Simulation summary

Bi₂Ca₂Sr₃O₂ (No. 115) by MACE-MPA-0 (machine-learned potential) (remark: doubtful: the cell and its end members may not have kept one structure) -> energy of mixing from Sr5Bi2O2 and Ca5Bi2O2 in the P4/mmm structure 26.31 meV/atom